[rev-vdW-DF2] SiHF3/W(110) (remark: some starts fell apart, so it may be short-lived): longest F-Si bond length within the adsorbate = 1.59 Å, Si-H bond length within the adsorbate = 1.47 Å
[rev-vdW-DF2] SiF4 adsorbed on the Co/Si termination of CoSi(100): longest F-Si bond length within the adsorbate = 1.58 Å
[rev-vdW-DF2] SiF4 adsorbed on the Si-terminated NbSi2(10-12) surface: longest F-Si bond length within the adsorbate = 1.58 Å